trigonal CdMg5Se6 (No. 156) by DFT-LDA -> compression modulus 52 GPa
rhombohedral MgSnAs2 (No. 160), Ge substituting for As (next to 3 Mg and 1 Sn), 1 of 14 replaced by DFT (PBEsol) -> unit-cell parameter a 4.280 Å, lattice parameter c 20.91 Å, average bond length at the dopant site (4 nearest neighbors) 2.587 Å, per-atom volume change ΔV/V0 0.462 %
HfSnSi2O8 (I-4m2), Bi substituting for Sn, 1 in 4 by DFT-LDA (remark: doubtful: it includes the strain energy of another functional's geometry) -> substitution energy E_sub 2.4 eV
Pt2Pd2GeSi (Pmmm), neutral Pt-on-Si antisite, 24-atom cell by r²SCAN+rVV10 -> electronic DOS in a window of about ±0.4 eV centered on the Fermi energy 0.372 states/eV per atom